Calculations on AlLiCs2Cl6 (Fm-3m, no. 225) with r2SCAN meta-GGA yield a calculated band gap of 4.69 eV. Calculations on BeWB (P-6m2, no. 187) with DFT (PBEsol) yield a calculated band gap of 0.00 eV. Calculations on WNSCl (C2, no. 5) with r²SCAN+rVV10 yield a calculated band gap of 0.00 eV. Calculations on Zn2Hg2La (I4/mmm, no. 139) with DFT (PBEsol) yield a calculated band gap of 0.00 eV.